First-principles data

r2SCAN run on melt-quenched amorphous InGaZnO4 (quench rate 3 K/ps), O atom (bonded to 1 In, 1 Ga and 1 Zn; 2.82 Å from the defect) at an O vacancy holding one H (charge +1; as H on metal; the missing O was bonded to 3 In; nearest metals In at 2.1 Å, In at 2.1 Å, In at 2.2 Å, Zn at 2.9 Å and Ga at 3.4 Å) (remark: such values missed their lab check; a learned potential made the glass) finished: ¹⁷O quadrupole coupling C_Q (eQV_zz/h) = 5.30 MHz, asymmetry parameter of the nuclear quadrupole interaction = 0.58